First-principles data

r²SCAN run on Ti6AsSe8 (R-3) finished: net magnetization = 0.00 μB per atom
DD-RSH-CAM run on S (P4/n) finished: computed smallest vertical gap relative to the band gap Eg, both from DD-RSH-CAM = 0.03 eV
r2SCAN+U+rVV10 run on Ni2PdSnO5 (Pm) finished: volume per atom = 10.9 Å3/atom
r²SCAN run on VMn2C (Pnma) finished: G-modulus = 102 GPa, Young's modulus E = 252 GPa
r2SCAN+U run on FeScTiO5 (P2_1/c) finished: density = 4.49 g cm⁻³
r²SCAN run on WSi(101) surface (P4/nmm) finished: γ_surf = 2.71 J/m^2
r2SCAN+U run on CuAl2O4 (P4_2/mcm) finished: net magnetization = 0.00 μB per atom
r²SCAN run on FePdPtCr2Te4 (P3m1) finished: incompressibility = 30 GPa
r2SCAN+rVV10 run on Th2VMn3 (P6_3/mmc) finished: net magnetization = 0.00 μB per atom
r²SCAN run on Y4CoSi2 (C2/m) finished: volume per atom = 23.4 Å3/atom
r²SCAN run on B1 AlN finished: electronic dielectric permittivity εel (r2SCAN meta-GGA) = 4.75 [observed: AlN (P63mc): electronic permittivity 4.6]
r²SCAN run on K3Cu2F9 (R-3c) finished: volume per atom = 14.1 Å3/atom
r2SCAN+rVV10 run on AgCuPtS2 (P-4m2) finished: density = 8.13 g cm⁻³, formation energy with respect to competing phases = 54 meV/atom, cohesive energy = 4.18 eV atom⁻¹, density of states at the Fermi level = 0.36 per eV per atom
r2SCAN+DMFT at 600 K with a fixed double counting run on KNb6Te8 (P-3) finished: magnetic-ion share of the DMFT DOS at the gap edge where that share is smaller (0 if gapless or if a wide band sets the gap) = 0.00 %
r²SCAN run on KBa2SrCrTiRu2O12 (P2_1/m) finished: energy gain ΔE of the lowest spin order identified, collinear or noncollinear, vs. the candidate's own order = 0.0 meV per magnetic atom, stabilisation energy of non-collinear magnetic order at fixed crystal structure = 0.0 meV per magnetic atom, energy gain of noncollinear order over the lowest collinear state = 0.0 meV per magnetic atom, E(lowest coplanar or collinear) − E(noncoplanar) = 0.0 meV per magnetic atom, energy of the FM state above the lowest magnetic order (collinear or noncollinear) = 196 meV per magnetic atom, magnetisation with non-collinear order allowed = 0.00 T
r²SCAN run on Y5C (P-3m1) finished: formation energy from the elements = -0.21 eV atom⁻¹